First-principles data

[PBEsol (partly with r2SCAN force constants) + T-matrix and Boltzmann transport] 4H-SiC, zinc dopant on a silicon site, 4H, hexagonal Si site, charge state -1, 1 unpaired electron, defect concentration 1×10²⁰ cm⁻³, free-carrier scattering neglected (remark: the same calculation in r2SCAN missed its lab check on dopants that give free carriers; the defect's scattering is probably a little low; leaves out scattering by the defect's spin or reorientation; rough, as its electronic state depends on the k-points; sensitive to a small gap between the defect's levels): ⟨τ_ph-def⁻¹⟩ at 2 THz (IFC perturbation only) = 0.37 ns⁻¹, ⟨τ_ph-def⁻¹⟩ at 3 THz (IFC perturbation only) = 1.9 ns⁻¹, ⟨τ_ph-def⁻¹⟩ at 4 THz (IFC perturbation only) = 6.7 ns⁻¹, ⟨τ_ph-def⁻¹⟩ at 6 THz (IFC perturbation only) = 55 ns⁻¹, ⟨τ_ph-def⁻¹⟩ at 8 THz (IFC perturbation only) = 140 ns⁻¹, ⟨τ_ph-def⁻¹⟩ at 12 THz (IFC perturbation only) = 96 ns⁻¹
[r2SCAN + T-matrix and Boltzmann transport] beta-Ga2O3 [C2/m, #12], interstitial carbon atom, charge state +4, free-carrier scattering neglected, defect concentration 1 × 10²⁰ cm⁻³ (remark: this method missed its lab check on dopants that give free carriers; the defect's scattering is probably a little low): ⟨τ_ph-def⁻¹⟩ at 1.5 THz (IFC perturbation only) = 110 ns⁻¹, ⟨τ_ph-def⁻¹⟩ at 2 THz (IFC perturbation only) = 110 ns⁻¹, ⟨τ_ph-def⁻¹⟩ at 3 THz (IFC perturbation only) = 260 ns⁻¹, ⟨τ_ph-def⁻¹⟩ at 4 THz (IFC perturbation only) = 200 ns⁻¹, ⟨τ_ph-def⁻¹⟩ at 6 THz (IFC perturbation only) = 220 ns⁻¹
[HSE06 (partly with r2SCAN force constants) + T-matrix and Boltzmann transport] InAs, lead dopant on an indium site, charge state +1, free-carrier scattering neglected, defect concentration 1 × 10²⁰ cm⁻³ (remark: the same calculation in r2SCAN missed its lab check on dopants that give free carriers; the defect's scattering is probably a little low): ⟨τ_ph-def⁻¹⟩ at 0.5 THz (IFC perturbation only) = 0.0038 ns⁻¹, ⟨τ_ph-def⁻¹⟩ at 1 THz (IFC perturbation only) = 0.11 ns⁻¹, ⟨τ_ph-def⁻¹⟩ at 1.5 THz (IFC perturbation only) = 4.3 ns⁻¹, ⟨τ_ph-def⁻¹⟩ at 2 THz (IFC perturbation only) = 6.0 ns⁻¹
[PBEsol (partly with r2SCAN force constants) + T-matrix and Boltzmann transport] rutile SnO2, selenium dopant on an oxygen site, 1×10²⁰ cm⁻³ neutral defects, Se displaced from the lattice site after relaxation (remark: the same calculation in r2SCAN missed its lab check): ⟨τ_ph-def⁻¹⟩ at 1.5 THz (IFC perturbation only) = 1.8 ns⁻¹, ⟨τ_ph-def⁻¹⟩ at 2 THz (IFC perturbation only) = 9.3 ns⁻¹, ⟨τ_ph-def⁻¹⟩ at 3 THz (IFC perturbation only) = 73 ns⁻¹, ⟨τ_ph-def⁻¹⟩ at 4 THz (IFC perturbation only) = 68 ns⁻¹, ⟨τ_ph-def⁻¹⟩ at 6 THz (IFC perturbation only) = 89 ns⁻¹, ⟨τ_ph-def⁻¹⟩ at 8 THz (IFC perturbation only) = 120 ns⁻¹
[r2SCAN + T-matrix and Boltzmann transport] Si, substitutional nickel impurity, charge state -1, 1 unpaired electron, free-carrier scattering neglected, defect concentration 1 × 10²⁰ cm⁻³ (remark: this method missed its lab check on dopants that give free carriers; leaves out scattering by the defect's spin or reorientation; rough, as its electronic state depends on the k-points; sensitive to a small gap between the defect's levels): ⟨τ_ph-def⁻¹⟩ at 1 THz (IFC perturbation only) = 2.9 ns⁻¹, ⟨τ_ph-def⁻¹⟩ at 1.5 THz (IFC perturbation only) = 29 ns⁻¹, ⟨τ_ph-def⁻¹⟩ at 2 THz (IFC perturbation only) = 330 ns⁻¹, ⟨τ_ph-def⁻¹⟩ at 3 THz (IFC perturbation only) = 230 ns⁻¹, ⟨τ_ph-def⁻¹⟩ at 4 THz (IFC perturbation only) = 130 ns⁻¹, ⟨τ_ph-def⁻¹⟩ at 6 THz (IFC perturbation only) = 110 ns⁻¹
[HSE06 (partly with r2SCAN force constants) + T-matrix and Boltzmann transport] c-BP, chromium dopant on a boron site, charge state -1, free-carrier scattering neglected, defect concentration 1 × 10²⁰ cm⁻³ (remark: the same calculation in r2SCAN missed its lab check on dopants that give free carriers; from a small supercell, whose images affect the defect strongly): ⟨τ_ph-def⁻¹⟩ at 1.5 THz (IFC perturbation only) = 0.088 ns⁻¹, ⟨τ_ph-def⁻¹⟩ at 2 THz (IFC perturbation only) = 0.28 ns⁻¹, ⟨τ_ph-def⁻¹⟩ at 3 THz (IFC perturbation only) = 1.5 ns⁻¹, ⟨τ_ph-def⁻¹⟩ at 4 THz (IFC perturbation only) = 5.4 ns⁻¹, ⟨τ_ph-def⁻¹⟩ at 6 THz (IFC perturbation only) = 63 ns⁻¹, ⟨τ_ph-def⁻¹⟩ at 8 THz (IFC perturbation only) = 180 ns⁻¹
[r2SCAN + T-matrix and Boltzmann transport] β-Si3N4, carbon dopant on a nitrogen site, Wyckoff 2c N site on the 3-fold axis, charge state +1, off-centre C, phonon–carrier scattering neglected, n_d = 1×10²⁰ cm⁻³ (remark: this method missed its lab check on dopants that give free carriers; the defect's scattering is probably a little low; this method makes the pure crystal's conductivity far too high): ⟨τ_ph-def⁻¹⟩ at 2 THz (IFC perturbation only) = 0.27 ns⁻¹, ⟨τ_ph-def⁻¹⟩ at 3 THz (IFC perturbation only) = 2.9 ns⁻¹, ⟨τ_ph-def⁻¹⟩ at 4 THz (IFC perturbation only) = 4.0 ns⁻¹, ⟨τ_ph-def⁻¹⟩ at 6 THz (IFC perturbation only) = 53 ns⁻¹, ⟨τ_ph-def⁻¹⟩ at 8 THz (IFC perturbation only) = 79 ns⁻¹, ⟨τ_ph-def⁻¹⟩ at 12 THz (IFC perturbation only) = 91 ns⁻¹
[PBEsol (partly with r2SCAN force constants) + T-matrix and Boltzmann transport] ZnO, nitrogen dopant on an oxygen site, uncharged, spin moment 1 μ_B per defect, 1e20 defects per cm³ (remark: the same calculation in r2SCAN missed its lab check; leaves out scattering by the defect's spin or reorientation; the change in the bonds probably reaches beyond the atoms calculated; sensitive to a small gap between the defect's levels): ⟨τ_ph-def⁻¹⟩ at 1.5 THz (IFC perturbation only) = 1.2 ns⁻¹, ⟨τ_ph-def⁻¹⟩ at 2 THz (IFC perturbation only) = 3.9 ns⁻¹, ⟨τ_ph-def⁻¹⟩ at 3 THz (IFC perturbation only) = 18 ns⁻¹, ⟨τ_ph-def⁻¹⟩ at 4 THz (IFC perturbation only) = 15 ns⁻¹
[HSE06 (partly with r2SCAN force constants) + T-matrix and Boltzmann transport] zinc blende GeSi [F-43m, #216], magnesium dopant on a silicon site, 1×10²⁰ neutral defects per cm³, each with 2 unpaired electrons, host modeled as ordered (remark: the same calculation in r2SCAN missed its lab check; leaves out scattering by the defect's spin or reorientation; the change in the bonds probably reaches beyond the atoms calculated; rough, as its electronic state depends on the k-points; the real, disordered material conducts heat much less well): ⟨τ_ph-def⁻¹⟩ at 0.5 THz (IFC perturbation only) = 0.046 ns⁻¹, ⟨τ_ph-def⁻¹⟩ at 1 THz (IFC perturbation only) = 0.86 ns⁻¹, ⟨τ_ph-def⁻¹⟩ at 1.5 THz (IFC perturbation only) = 7.0 ns⁻¹, ⟨τ_ph-def⁻¹⟩ at 2 THz (IFC perturbation only) = 170 ns⁻¹, ⟨τ_ph-def⁻¹⟩ at 3 THz (IFC perturbation only) = 100 ns⁻¹, ⟨τ_ph-def⁻¹⟩ at 4 THz (IFC perturbation only) = 83 ns⁻¹
[HSE06 (partly with r2SCAN force constants) + T-matrix and Boltzmann transport] GaN, interstitial iron atom, 1 × 10^20 defects per cm^3, each with charge +1 and 3 unpaired electrons, no phonon scattering by free carriers (remark: the same calculation in r2SCAN missed its lab check on dopants that give free carriers; the defect's scattering is probably a little low; leaves out scattering by the defect's spin or reorientation): ⟨τ_ph-def⁻¹⟩ at 1 THz (IFC perturbation only) = 0.074 ns⁻¹, ⟨τ_ph-def⁻¹⟩ at 1.5 THz (IFC perturbation only) = 0.43 ns⁻¹, ⟨τ_ph-def⁻¹⟩ at 2 THz (IFC perturbation only) = 1.7 ns⁻¹, ⟨τ_ph-def⁻¹⟩ at 3 THz (IFC perturbation only) = 16 ns⁻¹, ⟨τ_ph-def⁻¹⟩ at 4 THz (IFC perturbation only) = 120 ns⁻¹, ⟨τ_ph-def⁻¹⟩ at 6 THz (IFC perturbation only) = 95 ns⁻¹
[r2SCAN + T-matrix and Boltzmann transport] diamond (C), substitutional barium impurity, 1 × 10^20 defects per cm^3, each with charge +2 and 2 unpaired electrons, no phonon scattering by free carriers (remark: this method missed its lab check on dopants that give free carriers; leaves out scattering by the defect's spin or reorientation): ⟨τ_ph-def⁻¹⟩ at 4 THz (IFC perturbation only) = 2.0 ns⁻¹, ⟨τ_ph-def⁻¹⟩ at 6 THz (IFC perturbation only) = 13 ns⁻¹, ⟨τ_ph-def⁻¹⟩ at 8 THz (IFC perturbation only) = 75 ns⁻¹, ⟨τ_ph-def⁻¹⟩ at 12 THz (IFC perturbation only) = 370 ns⁻¹, ⟨τ_ph-def⁻¹⟩ at 16 THz (IFC perturbation only) = 180 ns⁻¹, ⟨τ_ph-def⁻¹⟩ at 24 THz (IFC perturbation only) = 150 ns⁻¹
[PBEsol (partly with r2SCAN force constants) + T-matrix and Boltzmann transport] AlSb, interstitial magnesium atom, charge state +2, free-carrier scattering neglected, defect concentration 1 × 10²⁰ cm⁻³ (remark: the same calculation in r2SCAN missed its lab check on dopants that give free carriers; the defect's scattering is probably a little low): ⟨τ_ph-def⁻¹⟩ at 0.5 THz (IFC perturbation only) = 0.013 ns⁻¹, ⟨τ_ph-def⁻¹⟩ at 1 THz (IFC perturbation only) = 0.44 ns⁻¹, ⟨τ_ph-def⁻¹⟩ at 1.5 THz (IFC perturbation only) = 12 ns⁻¹, ⟨τ_ph-def⁻¹⟩ at 2 THz (IFC perturbation only) = 57 ns⁻¹, ⟨τ_ph-def⁻¹⟩ at 3 THz (IFC perturbation only) = 59 ns⁻¹
[PBEsol (partly with r2SCAN force constants) + T-matrix and Boltzmann transport] ZnInGaO4 [R3m, #160], scandium dopant on a gallium site, modeled as ordered, uncharged defects at 1E20/cm³ (remark: the same calculation in r2SCAN missed its lab check; the real, disordered material conducts heat much less well): ⟨τ_ph-def⁻¹⟩ at 2 THz (IFC perturbation only) = 0.69 ns⁻¹
[r2SCAN + T-matrix and Boltzmann transport] rutile GeO2, carbon dopant on an oxygen site, charge state -1, 1 unpaired electron, free-carrier scattering neglected, defect concentration 1 × 10²⁰ cm⁻³ (remark: this method missed its lab check on dopants that give free carriers; the defect's scattering is probably a little low; leaves out scattering by the defect's spin or reorientation): ⟨τ_ph-def⁻¹⟩ at 1.5 THz (IFC perturbation only) = 0.092 ns⁻¹, ⟨τ_ph-def⁻¹⟩ at 2 THz (IFC perturbation only) = 0.27 ns⁻¹, ⟨τ_ph-def⁻¹⟩ at 3 THz (IFC perturbation only) = 1.5 ns⁻¹, ⟨τ_ph-def⁻¹⟩ at 4 THz (IFC perturbation only) = 10 ns⁻¹, ⟨τ_ph-def⁻¹⟩ at 6 THz (IFC perturbation only) = 50 ns⁻¹, ⟨τ_ph-def⁻¹⟩ at 8 THz (IFC perturbation only) = 33 ns⁻¹